DFT results

Ga9 Mg2 Zn1 in P4/mmm, tin replacing magnesium, 1 in 4 by HSE → density of states within about 0.4 eV of the Fermi level 0.311 states/eV per atom
Au1 C2 Hf4 Zn1 in P-6m2, neutral zinc vacancy, 32-atom cell, from the pure elements by r2SCAN+SOC (remark: doubtful: it includes the strain energy of another functional's geometry) → defect formation energy 1.9 eV